Simulation summary

Within optB88-vdW//rev-vdW-DF2, the reaction Ir(CH3C(O)CHC(CH2)O)(acac)* → Ir(acac)* + CH3C(O)CHC(CH2)O* on Al/Ir-terminated IrAl(110) (acac: acetylacetonate) (remark: the same calculation in rev-vdW-DF2 missed its lab check) is found to have an activation barrier relative to the adsorbed reactant of 0.63 eV.
Within harmonic transition-state theory on RPBE//rev-vdW-DF2, the surface step CH3CH(CH3)NCHCHNC(CH3)CH3* + O* → CH3CH(CH3)NCHCNC(CH3)CH3* + OH* on the (111) face of nickel is found to have a log₁₀(k1/s⁻¹), forward step, per site with θ = 1 for each adsorbed reactant, T = 200 °C of 4.2, a log₁₀(k1/s⁻¹), forward step, per site with θ = 1 for each adsorbed reactant, T = 300 °C of 5.9, a log₁₀(k1/s⁻¹), forward step, per site with θ = 1 for each adsorbed reactant, T = 400 °C of 7.0 and a log10(k_rev/s⁻¹) at 300 °C, per site at unit coverages of 4.8.
Within r²SCAN+rVV10, the band of the O-H stretch of weakly hydrogen-bonded OH bonded to Si (one mode per cell) at the reacting site after the step O-H* + HfCl4 → O-HfCl3* + HCl on TMS-functionalized SiO2(101) (α-cristobalite, 2.4 OTMS and 2.4 OH per nm²) (1.6 nm² cell) (remark: one of several forms of this termination; the product may have lower forms) is found to have an average length of the bonds undergoing the stretching vibration of 0.962 Å, a bond-projected interatomic force constant in Cartesian coordinates of 49.6 eV/Å² and a hydrogen-bonding distance r(H···Cl) of 2.80 Å.
The recoil ejection of O from the surface of pristine IrO2(110) (kick along the outward normal to the O atom, which has 2 O-Ir bonds to the surface and is outermost, 1.20 nm² cell at 0 K, one trajectory after a recoil of 5.914 eV) was studied in r²SCAN molecular dynamics, where its mag. moment on the O (atomic spheres, 6.71 fs) equals 0.48 μB, its mag. moment on the O (atomic spheres, 15.31 fs) equals 0.95 μB, its mag. moment on the O (atomic spheres, 27.45 fs) equals 1.23 μB, its mag. moment on the O (atomic spheres, 41.66 fs) equals 1.39 μB and its mag. moment on the O (atomic spheres, 65.66 fs) equals 1.49 μB.
Si migration by the vacancy mechanism in RuTi [Pm-3m] (on Ti's site, paired with a vacancy of Ti) was studied in RPBE on r²SCAN geometries (remark: the same calculation in r2SCAN missed its lab check; an upper bound), where its Q at fixed vacancy concentration equals 2.53 eV.
the aqueous [Ba(C6H6O7)(H2O)8] complex (distorted bicapped square antiprismatic, singlet, ligand bound by 1 alcohol OH and 1 carboxyl O, protonated at carboxyl O and coordinated alcohol O; ligand, in any protonation state: citrate) was studied in B3LYP-D4/C-PCM with no outer waters, where its largest harmonic vibrational wave number ν̃ equals 3852 1/cm.
Lithium on the gallium sublattice at a threading mixed dislocation with b = 1/3⟨11-23⟩ in GaN [P63mc, hexagonal] (Burgers vector 1/3⟨11-23⟩, line along [0001], glide plane (1-100), lowest core structure found, one defect per 10.4 Å of line) was studied in HSE06 on r²SCAN geometries (remark: the same calculation in r2SCAN missed its lab check in Si; may not be converged with the cell's size; the clean core glided as it trapped holes), where its binding energy to the dislocation (positive = attractive) at a Fermi level 1 eV above the VBM equals 3.96 eV and its binding energy to the dislocation (positive = attractive) at a Fermi level 2.79 eV above the VBM equals 1.90 eV.
N_{O}-Hf_{Al} in theta-Al2O3 [C2/m, monoclinic] (charge -1, spin 1/2, on the Al site with 6 O at a mean 1.93 Å and the O site with 4 Al at a mean 1.93 Å, about Cs symmetry, nucleus: Al with 6 O at 1.83 to 2.02 Å, 4.44 Å from the atom with the most spin) was studied in r²SCAN on HSE06 geometries, where its ²⁷Al CQ equals -4.94 MHz and its spin density integrated over the atom's Voronoi cell equals 0.009 electrons.
Within r²SCAN+rVV10, the reaction Ge-Se + CH3OH → Ge-OCH3 + H-Se of one molecule with one Ge-Se bond in GeSe (amorphous) (at one 2.41 Å bond picked for a low transition state and for a low product, with the attacked Ge bonded to 1 Se and 3 Ge, and the leaving Se to 2 Ge at an angle of 113° to the bond, with the molecule beside it, before it reacts) (remark: a learned potential made the glass) is found to have a Ge–Se distance for the scissile bond (attacked to departing atom) of 2.42 Å, a distance between the attacked Ge and the O of the molecule of 5.31 Å, a distance between the attacking molecule's oxygen and the transferring hydrogen of 0.98 Å and a r(leaving Se···transferred H) of 5.29 Å.
Within HSE06 on r²SCAN geometries, an O atom (bonded to 3 In; 2.69 Å from the defect) at interstitial H (charge -1; as H on metal; nearest metals In at 1.7 Å, In at 2.0 Å, In at 3.0 Å, In at 3.3 Å and In at 3.4 Å) in amorphous indium gallium oxide with an atomic In:Ga ratio of 3:1 (remark: such values missed their lab check; a learned potential made the glass; usually not the lowest form at this charge) is found to have an electric quadrupole coupling constant C_Q of the O-17 nucleus of 5.17 MHz.
Within r²SCAN+rVV10//rev-vdW-DF2, CH3OH* dissociation to CH2OH* and H* on the PhEt-covered Mo(321) surface (1.2 PhEt/nm²) (1.67 nm² cell, PhEt: ethylbenzene) (remark: the same calculation in rev-vdW-DF2 missed its lab check on clean surfaces' barriers; the clean surface's cell may differ in width) is found to have a transition-state destabilization relative to the clean surface, both energies referenced to the gas (positive = less stable) of 0.13 eV.
the first saddle point along the Ge–Si bond-breaking path for GeH2(SiH3)-SiH3 (SiGe cluster model) + H2O in the aqueous phase (4 further explicit waters, in pure water, direct path with no adduct; at this point: 2 Ge-O bonds form and Ge-Si breaks) was studied in ωB97M-V/SMD//B3LYP-D4 (remark: a structure keeps a stray imaginary mode), where its Wiberg bond order between the central Ge and the leaving Si equals 0.05, its intrinsic atomic orbital partial charge on the central germanium atom equals 0.61 e and its IAO-derived partial atomic charge on the Si being displaced equals -0.25 e.
Zn on Ga's site with added H near the interface of Al2O3 on GaN(0001) (3.4 Å into the GaN from interface 1, the Ga face, (0001), of GaN against Al2O3) was studied in DFT-r2SCAN (remark: one site in one model; not checked against measurements), where its H binding energy at fixed charge state q = 0 (free-atom reference, positive = bound) equals 3.52 eV, its energy cost of removing the bound H as a free atom with the Fermi energy at the valence band edge Ev of GaN equals 3.52 eV, its binding energy relative to an isolated H atom with the Fermi level at midgap of GaN (positive = bound) equals 2.54 eV and its energy gain on capture of a neutral H atom from vacuum (Fermi level at the GaN conduction-band minimum, positive if exothermic) equals 1.36 eV.
An In_{N} center in NTa [P-6m2, hexagonal] (rich limits set by the pure elements or spontaneous vacancies, ignoring other compounds) was studied in RPBE on r²SCAN geometries (remark: not checked against measurements; may not be converged with the cell's size), where its heat of solution of bulk indium at the Ta-rich limit equals 10.73 eV and its heat of solution of bulk indium at the N-rich limit equals 12.62 eV.
Within r²SCAN ΔSCF on r²SCAN+rVV10 geometries, a Hf atom (bonded to 3 N and 5 C, and to F of the surface) of intact adsorbed HfCp(NMe2)3 on amorphous HfO2 with a surface fluorine density of 6.7 nm⁻² (coverage 0.84 per nm²) (remark: its lab check passed, but had no case like this; one small patch, and a learned potential made the glass; the surface is metastable, as it has a lower form; less sure for a transition metal in a compound) is found to have a Hf 4f7/2 binding energy shift relative to the substrate peak of 0.19 eV, an initial-state contribution to the Hf 4f7/2 core-level shift relative to the substrate peak of 0.43 eV and a Hf 4f7/2 core-level shift from the substrate line (final-state part only) of -0.24 eV.
An O atom (bonded to 3 In and 1 Ga; 2.92 Å from the defect) at interstitial H (charge -1; as H on metal; nearest metals In at 1.8 Å, Ga at 2.5 Å, Ga at 2.8 Å, Ga at 2.9 Å and Ga at 3.0 Å) in amorphous indium gallium oxide with an atomic In:Ga ratio of 2:1 was studied in DFT-r2SCAN (remark: such values missed their lab check; a learned potential made the glass; usually not the lowest form at this charge; includes a lasting rearrangement of the glass), where its electric quadrupole coupling constant C_Q of the O-17 nucleus equals -2.19 MHz and its asymmetry parameter η of the electric field gradient tensor equals 0.34.
the reaction Hf(N(CH3)2)3(NH3)* → Hf(N(CH3)2)3(NH2)* + H* on Hf/N-terminated HfN(100) was studied in rev-vdW-DF2 (remark: the barrier may be too low, as DFT didn't follow the whole path), where its N–H distance in the transition state, breaking bond equals 1.28 Å, its absolute value of the transition-state imaginary frequency, frozen slab equals 1135 1/cm, its Bader charge on the adsorbate in the transition state (net) equals -0.79 e and its change in forward activation energy on including zero-point energy equals -0.08 eV.
Mo substituting for Ni at the Σ3 (112)[1-10] symmetric tilt grain boundary in CsCl-type NiAl (substituting for Ni 2.4 Å from the boundary plane, one solute atom per 0.80 nm²) was studied in DFT-r2SCAN (remark: not checked against measurements), where its impurity segregation energy with respect to a substitutional lattice site in bulk NiAl (negative if bound) equals -0.06 eV.
e + NbCl5(THF) → NbCl4(THF) + Cl⁻ (dissociative attachment, gas phase) (thf: tetrahydrofuran) was studied in r²SCAN-D4//ωB97X-D3(BJ) (remark: not checked against measurements), where its thermochemical threshold Eth(0 K) equals -0.44 eV.
A Ge_{Hf} center in zircon-type HfO4Si (net spin 0 μB at charge 0 and 1 μB at charge -1) was studied in DFT-HSE06 (remark: one charge is never the lowest (negative U); such barriers missed their lab check, and real ones can be far lower), where its Marcus barrier for electron capture in charge state 0 equals 0.39 eV, its classical barrier for hole capture at charge state -1 (configuration-coordinate diagram) equals 1.76 eV and its Marcus hole-capture barrier, q = -1 equals 0.91 eV.
Within ωB97M-V//PBE0-D3(BJ), the gas-phase reaction [Mg(Me-amd)2]2 → 2 Mg(Me-amd)2 (Me-amd: N,N'-dimethylacetamidinato) (remark: not checked against measurements) is found to have a G(products) − G(reactants) at 500 K and 1 bar of 37 kJ/mol and a G(products) − G(reactants) at 700 K and 1 bar of -3 kJ/mol.
Sn on Si's site next to interstitial Cu in diamond cubic Si [Fd-3m] (net spin 0 μB at charge +1 and 1 μB at charge 0) was studied in DFT-r2SCAN (remark: depends on the cell's size; this method missed its lab check), where its (+/0) defect level above the top of the valence band equals 0.68 eV and its (+/0) defect level below the bottom of the conduction band equals 0.09 eV.
The band of the skeletal bend at C bonded to three C and Ru (the higher in wavenumber of 2 such; one mode per cell) at the reacting site after the step N-H* + Ru(EtCp)(dmpd) → N-Ru(EtCp)* + Hdmpd (dmpd = 2,4-dimethylpentadienyl) on β-Si3N4(0001) covered with NH2 (6.0 nm⁻²) and NH (6.0 nm⁻²) (1.5 nm² cell) was studied in rev-vdW-DF2 (remark: such values missed their lab check in r2SCAN+rVV10; the product may have lower forms), where its harmonic frequency equals 625 1/cm.
Within DFT-r2SCAN, silicon on the aluminum site near the interface of a-Al2O3 on a-InGaZn4O7 (0.5 Å into the amorphous Al2O3 from interface 1, at a site bonded to 5 O) (remark: one site in one model; shallow levels aren't counted) is found to have an equilibrium charge state over the entire bandgap of amorphous InGaZn4O7 of 1 e.
A Zn atom (bonded to 4 O; 3.93 Å from the defect) at an O vacancy holding one H (charge -1; as H on metal; the missing O was bonded to 4 Zn; nearest metals Zn at 1.7 Å, Zn at 1.8 Å, Zn at 1.9 Å, Zn at 2.1 Å and Zn at 3.2 Å) in amorphous In-Zn oxide (In:Zn = 1:5) was studied in DFT-r2SCAN (remark: such values missed their lab check; a learned potential made the glass; it may ionize in a larger cell; metals trap two of the electrons, and in HSE06 such forms are almost never as stable as charge +1), where its ⁶⁷Zn quadrupole coupling constant (C_Q) equals 12.5 MHz and its asymmetry parameter η of the electric field gradient tensor equals 0.44.
Ti_{Hf}-Sr_{Hf} in ordered Hf0.5Zr0.5O2 [Pc, monoclinic] (an ordered alloy, in its lowest form at each charge) was studied in DFT-r2SCAN (remark: the pair may not be bound; the supercell may bias an open shell's anisotropy; not checked against measurements), where its P_min (q = -4, EF at VBM), lowest principal value of the elastic dipole tensor Pij (P > 0 for expansion) equals 14.4 eV, its elastic dipole tensor, middle principal component, q = -4, EF at VBM, positive if the defect expands the lattice equals 27.3 eV and its highest principal component of the elastic dipole tensor, P_max (charge state -4, Fermi level at the valence band maximum, positive for expansion of the host) equals 39.1 eV.
Within ωB97X-D3(BJ), the gas-phase protolysis Ru(CH3)Cp(CO)2 + CH3OH → Ru(CH3O)(CH3)(CO)2 + CpH is found to have a length of the reacting Ru–C bond in the first reactant of 2.25 Å, a Ru-C Mayer BO (reacting bond, reactant 1) of 1.84, a Hirshfeld stockholder charge of the first reactant's ruthenium atom of 0.33 e, a separation between the H and O atoms of the second reactant's reacting bond of 0.96 Å and a Mayer bond order (MBO) of the reactive H–O bond in the second reactant of 0.98.
Within HSE06 on r²SCAN geometries, an O atom (bonded to 4 In; 3.04 Å from the defect) at an O vacancy (charge +2; the missing O was bonded to 4 In; nearest metals In at 2.1 Å, In at 2.3 Å, In at 2.5 Å, In at 2.6 Å and In at 3.3 Å) in amorphous In-Zn oxide (In:Zn = 2:1) (remark: such values missed their lab check; a learned potential made the glass) is found to have an electric quadrupole coupling constant C_Q of the O-17 nucleus of 2.47 MHz.
Within rev-vdW-DF2, the reaction Ir(cod)(Cp)* → Ir(cyclo[CCHCHCHCH])(cod)* + H* on Ir(211) precovered with 7.7 O per nm² (1.82 nm² cell, cod: 1,5-cyclooctadiene) (remark: this method missed its lab check on clean surfaces' barriers; the barrier may be too low, as DFT didn't follow the whole path) is found to have an activation barrier relative to the adsorbed reactant of 0.58 eV.
An O atom (bonded to 3 Ga; 3.01 Å from the defect) at interstitial H (charge -1; as a hydroxyl; nearest metals Ga at 2.4 Å, Ga at 2.6 Å, Zn at 2.7 Å, Ga at 3.0 Å and Ga at 3.2 Å) in amorphous gallium zinc oxide with an atomic Ga:Zn ratio of 5:1 was studied in DFT-r2SCAN (remark: not checked against measurements; a learned potential made the glass; metals trap two of the electrons; includes a lasting rearrangement of the glass; without the cell's charged background, about 0.2 eV higher per unit of positive charge; with the core hole its sign may differ), where its initial-state ΔBE(O 1s) vs. the O mean in the defect-free film equals 0.50 eV and its initial-state contribution to the O 1s binding energy shift, referenced to the same atom with no defect present equals -0.06 eV.
Ni on B's site in BN [F-43m] (charge -1, spin 1, about Cs symmetry, nucleus: N with 3 B at 1.50 to 1.51 Å and 1 Ni at 1.82 Å, 1.82 Å from the atom with the most spin, mean of 2 alike) was studied in DFT-HSE06, where its ¹⁴N isotropic hyperfine coupling constant equals 5.80 MHz, its dipolar hyperfine coupling T of ¹⁴N (A∥ = A_iso + 2T) equals 3.18 MHz, its CQ(¹⁴N) equals -1.64 MHz, its ηQ equals 0.12, its spin density integrated over the atom's Voronoi cell equals 0.097 electrons and its integrated s spin density inside the atomic PAW sphere equals 0.005 electrons.
the vapor-phase oxidative addition reaction between Ir(acac)(CO) and H2S yielding IrH(acac)(SH)(CO) (acac: acetylacetonate) was studied in ωB97M-V//ωB97X-D3(BJ) (remark: this method missed its lab check on transition metals' reaction enthalpies), where its ΔrH(298 K) equals -200.1 kJ/mol, its Gibbs free energy of reaction at 100 °C and 1 bar equals -142.4 kJ/mol, its Gibbs free energy of reaction at 200 °C and 1 bar equals -126.9 kJ/mol, its Gibbs free energy of reaction at 300 °C and 1 bar equals -111.5 kJ/mol and its Gibbs free energy of reaction at 400 °C and 1 bar equals -96.2 kJ/mol.